Simulation summary

compound  system  theory  remark  shift of the vacuum level by the adsorbate (relative to the adsorbate-free surface) [eV]
surface-fluorinated α-Al$_{2}$O$_{3}$(0001) bearing 15.3 bridge-bonded F per nm²  reacted CH2 (turned into CH2F (with F from the slab, on Al)), surface coverage 0.73 nm⁻²  r²SCAN on r²SCAN+rVV10 geometries  other products may be lower  0.12
amorphous SiO$_{2}$ slab with 2.1 –OSiMe3/nm² and 2.1 OH/nm² on its surface  reacted Hf(OMe)4 (turned into C4H13HfO4 (with H from the slab, on O)), surface coverage 0.69 nm⁻²  r²SCAN on r²SCAN+rVV10 geometries  one small patch, and a learned potential made the glass; the surface is metastable, as it has a lower form; other products may be lower  -0.04
hydroxylated monoclinic HfO2(001), with 7.6 bridging OH per nm²  adsorbed product of the step O-H* + (O)2Hf(NMe2)2* → (O)3Hf(NMe2)* + HNMe2 (earlier: Hf(NMe2)4 binds at O-H and loses NMe2 as HNMe2, then the grafted group loses NMe2 as HNMe2 to another O-H), coverage 0.95 per nm²  r²SCAN on r²SCAN+rVV10 geometries  the product may have lower forms  0.06
β-Si$_{3}$N$_{4}$(0001) surface with 6.0 NH$_{2}$ and 6.0 NH groups per nm²  adsorbed product of the step N-H* + Ta(NtBu)(NEt2)3 → N-Ta(NtBu)(NEt2)2* + HNEt2, surface coverage 0.67 nm⁻²  r²SCAN on r²SCAN+rVV10 geometries  the product may have lower forms  0.03
p(2×2) asymmetric-dimer reconstruction of clean Ge(100)  intact adsorbed SiH3(NiPr2), surface coverage 0.78 nm⁻²  r²SCAN on r²SCAN+rVV10 geometries  -  -0.83
clean GaAs(110) surface  intact adsorbed Sn(NMe2)4, surface coverage 0.74 nm⁻²  r²SCAN on r²SCAN+rVV10 geometries  partly dissociated, with a bond stretched by over 18%  -0.98
clean monoclinic ZrO$_{2}$($\bar{1}$11) surface  intact adsorbed BF3, surface coverage 0.75 nm⁻²  r²SCAN on r²SCAN+rVV10 geometries  -  0.61
hydroxylated anatase TiO$_{2}$(001) at a terminal OH coverage of 4.7 nm⁻²  intact adsorbed NH3, surface coverage 0.78 nm⁻²  r²SCAN on r²SCAN+rVV10 geometries  the real surface's full reconstruction is left out; at best metastable, as a reacted form is lower  -0.55
clean GaN(10$\bar{1}$0) surface  intact adsorbed AlMe3, surface coverage 1.01 nm⁻²  r²SCAN on r²SCAN+rVV10 geometries  partly dissociated, with a bond stretched by over 18%; at best metastable, as a reacted form is lower  -0.20
amorphous Ta$_{2}$O$_{5}$ with 4.7 OH groups/nm²  adsorbed product of the step O-Hf(NEtMe)3* + H2O → O-Hf(NEtMe)2(OH)* + HNEtMe (earlier: Hf(NEtMe)4 binds at O-H and loses NEtMe as HNEtMe), surface coverage 0.79 nm⁻²  r²SCAN on r²SCAN+rVV10 geometries  one small patch, and a learned potential made the glass; the surface is metastable, as it has a lower form; the product may have lower forms  -0.09
p(2×2) asymmetric-dimer phase of clean Si$_{0.5}$Ge$_{0.5}$(100)  reacted GaEt3 (split into C4H10Ga (on Ge) and C2H5 (on Si)), surface coverage 0.82 nm⁻²  r²SCAN on r²SCAN+rVV10 geometries  one random arrangement of the alloy; other products may be lower  -0.65